Calculated properties

When Rb<sub>2</sub>NiCl<sub>5</sub> (space group I4mm) is calculated with PBEsol, the elastic Debye temperature is 165.3 K.
We ran PET-OMat-S (machine-learned potential) on Sc4Y4As4BiSb3 (space group R3m) and found that its elastic Debye temperature is 282.2 K.
When Ti<sub>5</sub>CuNi<sub>2</sub> (space group I4/mmm) is calculated with MACE-MPA-0 (machine-learned potential), the elastic Debye temperature is 348.8 K.
When PbCdSn<sub>2</sub>Se<sub>4</sub> (space group C2/m) is calculated with r2SCAN, the elastic Debye temperature is 205.5 K.
We ran PBEsol on Be<sub>2</sub>Ge<sub>2</sub>PSb<sub>3</sub> (space group C2) and found that its elastic Debye temperature is 332.5 K.
When Sc<sub>3</sub>Cu<sub>2</sub>AgSe<sub>6</sub> (space group P-31m) is calculated with r2SCAN, the elastic Debye temperature is 247.0 K.
We ran PBEsol on ZnHgSe<sub>2</sub> (space group Cm) and found that its elastic Debye temperature is 193.7 K.
We ran PBEsol on Pb<sub>6</sub>S<sub>5</sub> (space group C2/m) and found that its elastic Debye temperature is 172.9 K.
When Rb2KTa2NbO9 (space group P3m1) is calculated with MACE-MPA-0 (machine-learned potential), the elastic Debye temperature is 323.2 K.
When BaMnAlIn<sub>2</sub> (space group P4/mmm) is calculated with r2SCAN, the elastic Debye temperature is 285.0 K.
We ran LDA on K2SrCdBi2 (space group P-4m2) and found that its elastic Debye temperature is 144.7 K.
We ran r2SCAN on SnPbTi<sub>2</sub>O<sub>6</sub> (space group I4mm) and found that its elastic Debye temperature is 362.9 K.
When MgCdTe<sub>2</sub> (space group Cm) is calculated with r2SCAN, the elastic Debye temperature is 176.2 K.
We ran SevenNet-0 (machine-learned potential) on BeMgGe<sub>2</sub>N<sub>4</sub> (space group Ama2) and found that its elastic Debye temperature is 668.4 K.
When In2GaAl2As5 (space group C2/m) is calculated with PET-MAD-S 1.6 (machine-learned potential), the elastic Debye temperature is 303.8 K.
We ran PBEsol on Hf2MoSi2 (space group P4/mbm) and found that its elastic Debye temperature is 443.3 K.